r2SCAN+U run on Fe11 O20 Ti4 (space group C2/c, No. 15) finished: volume = 11.1 Å³ per atom
r2SCAN+U run on Fe1 O4 Rb1 Si1 (space group Pna2_1, No. 33) finished: volume = 16.2 Å³ per atom
r2SCAN+rVV10 run on Cu1 Pt1 Se2 (space group P2/m, No. 10) finished: volume = 18.9 Å³ per atom
r2SCAN+U run on CoPdTiO6 (space group P312) finished: volume = 9.8 Å³ per atom
DFT-r2SCAN run on Mo3 N4 (space group P-31m, No. 162) finished: volume = 10.6 Å³ per atom
DFT-r2SCAN run on Y2Cu5Bi (space group Amm2) finished: volume = 19.3 Å³ per atom
DFT-r2SCAN run on BaMoS3 (space group Pnma), no spin finished: volume = 23.4 Å³ per atom
DFT-r2SCAN run on Mo1 N2 Sc1 (space group P-1, No. 2) finished: volume = 10.5 Å³ per atom
DFT-r2SCAN run on Cu1 Ge2 In2 N5 (space group P2_1, No. 4) finished: volume = 12.7 Å³ per atom
DFT-r2SCAN run on Al2 N3 Sc1 (space group P6_3mc, No. 186) finished: volume = 11.0 Å³ per atom
DFT-r2SCAN run on Ag2 Li1 O4 V1 (space group P2/c, No. 13) finished: volume = 13.6 Å³ per atom
DFT-r2SCAN run on Cr3 Cu1 Se5 (space group Pna2_1, No. 33) finished: volume = 19.9 Å³ per atom
DFT-r2SCAN run on Au7 Cs9 Sn2 (space group P-42m, No. 111) finished: volume = 44.4 Å³ per atom
r2SCAN+rVV10 run on HgReO3 (space group Pmmm) finished: volume = 14.6 Å³ per atom
DFT-r2SCAN run on Ge1 Pt2 Ti1 (space group Pmm2, No. 25) finished: volume = 16.6 Å³ per atom
DFT-r2SCAN run on B1 Ba1 O4 Y1 (space group P-6, No. 174) finished: volume = 14.5 Å³ per atom
DFT-r2SCAN run on Cu3O4 (space group Pm-3n) finished: volume = 10.3 Å³ per atom
DFT-r2SCAN run on Cu4 O3 Sr1 (space group Cm, No. 8) finished: volume = 13.8 Å³ per atom
DFT-r2SCAN run on Ge1 Ir2 O5 (space group P-1, No. 2) finished: volume = 11.5 Å³ per atom
DFT-r2SCAN run on Ca1 Ge1 Mn2 N4 (space group P3_121, No. 152) finished: volume = 12.3 Å³ per atom
r2SCAN+rVV10 run on Al3 Bi1 O6 (space group P2_1/c, No. 14) finished: volume = 10.3 Å³ per atom
r2SCAN+rVV10 run on Sn2 Sr1 (space group P6_3/mmc, No. 194) finished: volume = 33.2 Å³ per atom
DFT-r2SCAN run on La1 Mo3 N5 (space group P1, No. 1) finished: volume = 12.4 Å³ per atom
DFT-r2SCAN run on Au2 O6 Ru1 Sc1 (space group Amm2, No. 38) finished: volume = 13.5 Å³ per atom